DFT results

| Compound | Space group | System | Functional | Remark | Result | experimental value |
|---|---|---|---|---|---|---|
| Sr3Au3Al2 | P21/m | Ag replacing Au (8-fold site), 1 out of 12 | PBEsol | - | DOS near E_F (about ±0.4 eV) 0.592 states/eV per atom | - |
| Y2Rh3Sn5 | Cmc21 | Cd replacing Sn (site 2 of 5), x_Cd = 10% | HSE06 | - | DOS near E_F (about ±0.4 eV) 0.391 states/eV per atom | - |
| ordered Sn0.25Si0.25Ge0.5 | P-4m2 | neutral Ge-on-Si antisite, 32-atom supercell | r2SCAN+rVV10 | - | calculated HOMO-LUMO energy gap ΔE_HL 0.181 eV | - |
| Mg2C3 (magnesium sesquicarbide) | C2/m | Ge replacing C (5-fold site), 1 out of 24 | HSE06 | - | calculated largest gap near E_F 1.894 eV; calculated HOMO-LUMO energy gap ΔE_HL 1.894 eV | - |
| Rb2K2OBr2 | I4/mmm | neutral K-on-Rb antisite, 35-atom supercell | PBEsol | - | calculated largest gap near E_F 0.966 eV; calculated HOMO-LUMO energy gap ΔE_HL 0.966 eV | - |
| rock-salt ZnO | Fm-3m | - | BLYP | - | calculated largest gap near E_F 1.125 eV; calculated HOMO-LUMO energy gap ΔE_HL 1.125 eV | ZnO (wurtzite, P63mc): band gap = 3.35 eV (300 K, direct) |
| BaMgAg | I4/mmm | (1 0 0)-oriented surface, 9.4 Å thick film | r2SCAN | - | vacuum work function 2.6 eV | - |
| Ba2SnTe3 | C2/c | - | HSE06 | - | length of lattice vector a 15.31 angstrom; b 6.954 angstrom; c lattice constant 9.663 angstrom; density 5.282 g/cc; average nearest-neighbor distance 3.242 angstrom; β (conventional cell) 108.4 degrees | - |
| Ta3Nb2Fe | Cmmm | - | r2SCAN | - | length of lattice vector a 4.548 angstrom; b 13.68 angstrom; c lattice constant 3.256 angstrom | - |
| Y5Pd4In | P4/mmm | (1 0 1)-oriented surface, 10.3 Å thick film | rev-vdW-DF2 | doubtful: the cells may differ in a second way, such as a distortion that only some of them made, so their differences needn't come from the stated change | vacuum work function 3.8 eV | - |
| ordered Pt2Ge0.2Si0.8 | C2/m | Cu replacing Pt (next to 1 Ge, 6 Pt and 3 Si), x_Cu = 5% | HSE06 | - | DOS near E_F (about ±0.4 eV) 0.193 states/eV per atom | - |
| CuZn2GaTe4 | I-42m | As replacing Te, 1 out of 20 | r2SCAN | - | length of lattice vector a 6.046 angstrom; c lattice constant 12.06 angstrom; ⟨d_NN⟩ (dopant site, 4-fold coordination) 2.398 angstrom; ΔV/V (per-atom volumes) -1.327 % | - |